Mg5Y3 (No. 139) was studied in r2SCAN, where its heat of formation equals -0.11 eV atom⁻¹.
Within optB86b-vdW, Mo3S2Se4 (No. 164) is found to have a heat of formation of -0.57 eV atom⁻¹.
Ga4P3Sb (No. 38) was studied in PET-MAD-S 1.6+D3(BJ) (machine-learned potential), where its heat of formation equals -0.37 eV atom⁻¹.
Cu5Ga (No. 65) was studied in r2SCAN, where its heat of formation equals -0.07 eV atom⁻¹.
Y4Ga3Si (No. 8) was studied in HSE06, where its heat of formation equals -0.82 eV atom⁻¹.
Within RPA@r2SCAN, gallium orthovanadate (No. 63) is found to have a heat of formation of -2.22 eV atom⁻¹.
Hf7TiN4 (Imm2) was studied in r2SCAN, where its heat of formation equals -1.35 eV atom⁻¹.
TiAuIn (No. 216) was studied in MS0, where its heat of formation equals -0.49 eV atom⁻¹.
Within LAK, Ag2Ga2SeTe3 (No. 5) (remark: doubtful: it includes the strain energy of another functional's geometry) is found to have a heat of formation of -0.42 eV atom⁻¹.
Within optPBE-vdW, ZnPb3Te4 (No. 160) is found to have a heat of formation of -0.27 eV atom⁻¹.
Within LDA, Mg4ZnS4Te (No. 82) is found to have a heat of formation of -1.17 eV atom⁻¹.
Ti2MoNi (No. 123) was studied in PBEsol, where its heat of formation equals -0.28 eV atom⁻¹.